| compound | case | theory | remark | trap energy E_T − E_V for the +1/0 transition, with respect to the In0.5Ga0.5As valence band [eV] |
|---|---|---|---|---|
| As on Ga's site with added H near the interface of Al2O3 on cation-terminated In0.5Ga0.5As(001) | within In0.5Ga0.5As at 9.3 Å from interface 2, formed by Al2O3 and the lower In0.5Ga0.5As(001) surface ending in a cation plane | TASK | one site in one model; a metastable level in HSE06; the passivant doesn't stay bonded at the defect; the same calculation in HSE06 missed its lab check | 0.59 |